Simulation summary

According to LDA, AgK2Cs3Sb2 (R-3m) has a volume per atom of 37.8 Å³/atom.

At the HSE level, Bi3Y3La3Te2Se (Cm) shows a volume per atom of 31.6 Å³/atom.

According to r²SCAN, RuN2 (Pnnm) (uniaxial [001] strain of +3%) has a volume per atom of 9.1 Å³/atom.

At the HSE06+D3(BJ) level, ZrSeTe (P63mc) shows a volume per atom of 26.5 Å³/atom.

According to PET-OMAD-S (machine-learned potential), AgAu5 (Cmmm) has a volume per atom of 16.9 Å³/atom.

At the GGA-PBEsol level, Ir2BaBAs (I4mm) shows a volume per atom of 18.8 Å³/atom.

At the HSE12s level, Fe2Si (P-3m1) (remark: doubtful) shows a volume per atom of 12.7 Å³/atom.

According to HSE, ZnTi2N (C2/m) has a volume per atom of 12.9 Å³/atom.